First-principles data

Crystal & Space group & System & Method & Remark & Result \\
\hline
elemental ruthenium & #194 & atomic hydrogen adsorbed on the (0001) surface, close-packed type A step with a fourfold microfacet, unreconstructed (01-19) vicinal slab, step types alternating between A and B, terraces of mean width 10.5 Å, 8.1 Å of step length per H atom, step-bound H in the fcc position forming bonds to Ru atoms, 1 in the step edge and 2 in the terrace & PBEsol & converged only to about 0.04 eV & work-function shift Δφ with respect to the clean surface 0.00 eV \\
AlH2(CH3)(ads) → AlH(CH3)(ads) + H(ads) on CoAl(110) with mixed Al/Co termination & - & - & rev-vdW-DF2 & - & stretched Al-H bond length in the TS geometry (bond breaking) 2.21 Å; rigid-slab imaginary frequency at the first-order saddle point, given as a positive number 289 cm^-1; q_Bader(ads) at the TS 0.46 e; zero-point energy contribution to the forward activation barrier -0.03 eV \\
beta-gallium sesquioxide & #12 & tin atom occupying a gallium lattice site next to an oxygen self-interstitial, charge state -1, O site with 3 Ga neighbours at 1.84–1.94 Å and Ga site with 6 O neighbours at 1.94–2.07 Å & r2SCAN & such values missed their lab check & O 1s binding energy shift from the defect-free crystal in the initial-state approximation, for one atom 3.4 Å from the defect centre (lower value of 2 site types at this distance) -0.83 eV; initial-state O 1s core-level shift (CLS, binding-energy scale) from pristine bulk for one atom in the shell 3.4 Å from the defect center, higher in value of the shell's 2 site classes -0.59 eV; initial-state O 1s core-level binding energy shift relative to the pristine crystal for an atom 3.5 Å from the defect center -0.15 eV; initial-state O 1s core-level binding energy shift relative to the pristine crystal for an atom 3.7 Å from the defect center -0.83 eV; initial-state O 1s core-level binding energy shift relative to the pristine crystal for an atom 5.4 Å from the defect center -0.57 eV; initial-state O 1s core-level binding energy shift relative to the pristine crystal for an atom 6.1 Å from the defect center -0.61 eV \\
α-cristobalite SiO2(101) with 4.9 single silanols per nm² & - & etch step (*O)3Si(CF3) + H2O(g) → (*O)2Si(CF3)(OH) + *OH (H2O breaking the Si-O back bond), 1.63 nm² cell & transition-state theory on rev-vdW-DF2//r2SCAN+rVV10 & r2SCAN+rVV10 missed its lab check on barriers; a higher saddle may lie on the way & log10 of the forward rate per vacant site (s⁻¹) from the gas at a reactant partial pressure of 1 Torr and 25 °C -11.6; log10 of the forward rate per vacant site (s⁻¹) from the gas at a reactant partial pressure of 1 Torr and 250 °C -5.9; log10 of the forward rate per vacant site (s⁻¹) from the gas at a reactant partial pressure of 1 Torr and 600 °C -2.7; log10(k/s⁻¹) for barrier crossing from the adsorbed state at 25 °C -8.7; log10(k/s⁻¹) for barrier crossing from the adsorbed state at 250 °C 0.3; log10(k/s⁻¹) for barrier crossing from the adsorbed state at 600 °C 5.1 \\
RuCl3⁻ formation by electron attachment to gas-phase RuCl3Br with loss of a neutral bromine atom & - & - & ωB97M-V//ωB97X-D3(BJ) & not checked against measurements; a ground state's spin is unsure & thermodynamic energy threshold E_thr at 0 K -2.04 eV \\
YCu2Si2 & #139 & - & TASK & not checked against measurements & total Fermi surface area, summed over both spins 18.4 Å⁻²; average Fermi velocity 8.80 ×10⁵ m/s; DOS at E_F 0.218 states/(eV atom) \\
SiClF3 adsorbed on the Co/Si-terminated CoSi(100) surface & - & - & r2SCAN+rVV10//rev-vdW-DF2 & the same calculation in rev-vdW-DF2 missed its lab check; the slab's lower magnetic state isn't used & adsorption energy, with more negative values meaning stronger binding -0.54 eV; formation energy ΔE_f with respect to gaseous HF, SiH4, HCl and H2 -5.51 eV \\
Mo(110) with one threefold-site O atom per two top-layer Mo atoms (2×1 periodicity) & - & Mg atom (bonded to 6 C, and to 2 O of the surface) of intact adsorbed MgCp2, surface concentration Γ = 0.89 nm⁻² & r2SCAN ΔSCF on r2SCAN+rVV10 geometries & its lab check passed, but had no case like this; partly dissociated, with a bond stretched by over 18%; its calibration, in a metal, may not carry over & Mg 2p3/2 core-level binding energy relative to E_F (calibrated against one experimental peak) 50.72 eV \\
hydroxylated monoclinic HfO2(-111) surface (2.3 terminal OH/nm², 2.3 bridging OH/nm²) & - & Si atom (bonded to 3 O and C, and to O of the surface) of intact adsorbed SiPh(OMe)3, surface concentration Γ = 0.76 nm⁻² & PBEsol ΔSCF on r2SCAN+rVV10 geometries & not checked against measurements & core-level Si 2p3/2 binding-energy shift (relative to Si bonded to 3 O and C in gaseous SiPh(OMe)3) -0.02 eV \\
bare MgO(100) & - & surface Mg atom (bonded to 5 O, and to N of the adsorbate; 0.2 Å above the adsorbate-free surface's top heavy atom; one of 3 alike) beside intact adsorbed Ti(NMe2)4, coverage 0.71 per nm² & r2SCAN+rVV10 & - & length of the shortest magnesium–oxygen bond 2.08 Å; largest bond length d(Mg–O) 2.27 Å; length of the Mg-N bond to the adsorbed species 2.33 Å \\
indium gallium zinc oxide & #10 & gold atom occupying a gallium lattice site, Ga and Zn ordered in rows, charge +1, spin 1/2, about Cs symmetry, nucleus: Ga with 5 O at 1.89 to 2.10 Å, 2.1 Å from the atom with the most spin & HSE06 & the isotropic part lacks core polarization & ⁶⁹Ga principal hyperfine coupling constant (smallest in magnitude) -42.2 MHz; gallium-69 hyperfine parameter along the principal axis of second-strongest coupling -42.6 MHz; gallium-69 hyperfine parameter along the principal axis of strongest coupling -43.5 MHz \\
gas-phase ion-pair formation e⁻ + ZrCl2(NMe2) → ZrCl(NMe2)⁺ + Cl⁻ + e⁻ & - & - & CCSD(T)//ωB97X-D3(BJ) & not checked against measurements & thermodynamic energy threshold E_thr at 0 K 8.12 eV \\
ZrAl & #63 & Zr-rich by 0.2 at.% & r2SCAN + dilute-defect thermodynamics & this method missed its lab check on diffusion in compounds; a lower path may exist & effective E_a of diffusion by the divacancy mechanism at 300 °C, a direction, sum of formation and migration energies 5.50 eV \\
cobalt disilicide & #225 & freestanding 0.61-nm-thick (111)-oriented thin film, 6 atomic layers, Si termination top and bottom, bulk-truncated d_12(Si–Co) = 0.77 Å, ordered O adatoms (8.2 nm⁻²) on the top face only & r2SCAN & this method missed its lab check on elements' work functions & WF (avg. of top and bottom faces) 6.25 eV \\
the gas-phase reaction Mo(OEt)6 → Mo(OH)(OEt)5 + C2H4 & - & - & transition-state theory on ωB97M-V//PBE0-D3(BJ) & not checked against measurements & log10[k∞(200 °C)/s⁻¹] -14.3; log10[k∞(300 °C)/s⁻¹] -9.4; log10[k∞(400 °C)/s⁻¹] -5.9 \\
SiH3CH3 adsorbed on Si-terminated tetragonal WSi2(112) & - & - & RPBE//rev-vdW-DF2 & the same calculation in rev-vdW-DF2 missed its lab check & adsorption energy, with more negative values meaning stronger binding 0.15 eV; formation energy E_f with respect to gaseous CH4, SiH4 and H2 0.47 eV \\